{"formula": "reaction PhEt* + O* → cyclo[C(CH2CH2)CHCHCHCHCH]* + OH* on Ru(10-15)", "case": "PhEt: ethylbenzene", "xc": "r2SCAN+rVV10//rev-vdW-DF2", "remark": "the same calculation in rev-vdW-DF2 missed its lab check", "transition-state energy relative to the separately adsorbed reactants [eV]": 1.59}
{"formula": "surface reaction BCl_ads + H_ads → HCl_ads + B_ads on Mo(321)", "xc": "rev-vdW-DF2", "remark": "this method missed its lab check; only an estimate, as no saddle converged", "transition-state energy relative to the separately adsorbed reactants [eV]": 2.96}